When a Zn atom (neighbours O at 1.86, 1.91, 2.02 and 2.24 Å; nearest metal Zn at 2.73 Å; 2.26 Å from the defect) at an O vacancy (charge +1; the missing O was bonded to 2 In and 2 Zn; nearest metals In at 1.8 Å, In at 2.1 Å, Zn at 2.2 Å, Zn at 2.3 Å and Ga at 3.4 Å) in amorphous InGaZnO4 with a low mass density of 5.24 g cm⁻³ is calculated with r²SCAN (remark: not checked against measurements; a learned potential made the glass; the isotropic part lacks core polarization; this form is never the stable one in HSE06), the isotropic ⁶⁷Zn hyperfine coupling constant is -7.9 MHz, the ⁶⁷Zn hyperfine coupling Axx (smallest-magnitude principal value) is -5.6 MHz, the intermediate-magnitude principal value of the ⁶⁷Zn hyperfine tensor is -7.2 MHz and the ⁶⁷Zn hyperfine coupling Azz (largest-magnitude principal value) is -10.8 MHz.